First-principles data

Zn10GeSi8As16Te4 (No. 82)
functional: r²SCANh
calculated lowest direct bandgap: 1.91 eV
calculated E_g (with SOC): 1.65 eV
density ρ: 4.98 g cm⁻³
energy above the convex hull of competing phases: 33 meV atom⁻¹

Au6Sn7Si3P12 (No. 146)
functional: HSE06 hybrid DFT
calculated lowest direct bandgap: 0.60 eV

beryllium tungstate (BeWO4) (No. 141)
functional: HSE06 hybrid DFT
calculated lowest direct bandgap: 3.85 eV
calculated E_g (with SOC): 3.64 eV
density ρ: 7.99 g cm⁻³
energy above the convex hull of competing phases: 132 meV atom⁻¹

Cd2SnGeO6 (No. 146)
functional: HSE06 hybrid DFT
calculated lowest direct bandgap: 3.12 eV
density ρ: 7.01 g cm⁻³
energy above the convex hull of competing phases: 42 meV atom⁻¹

RhIrTeO6 (No. 102)
functional: HSE06 hybrid DFT
calculated lowest direct bandgap: 1.29 eV
density ρ: 8.82 g cm⁻³
energy above the convex hull of competing phases: 43 meV atom⁻¹

Na2Si2S5 (Pbcn)
functional: HSE06 hybrid DFT
calculated lowest direct bandgap: 4.34 eV
density ρ: 1.81 g cm⁻³
energy above the convex hull of competing phases: 32 meV atom⁻¹
measured: Na2Si2S5 (orthorhombic): density = 2.09 g/cm³ (experimental density)

vysotskite (PdS) (P42/m)
functional: HSE06 hybrid DFT
calculated lowest direct bandgap: 1.10 eV
calculated E_g (with SOC): 0.89 eV
density ρ: 6.68 g cm⁻³
energy above the convex hull of competing phases: 18 meV atom⁻¹
measured: band gap = 1.6 eV (approximate, n-type), band gap = 1.6 eV, density = 6.7 g/cm³ (300 K)

BaLa2Te4 (Fd-3m)
functional: HSE06 hybrid DFT
calculated lowest direct bandgap: 2.57 eV
density ρ: 4.73 g cm⁻³
energy above the convex hull of competing phases: 106 meV atom⁻¹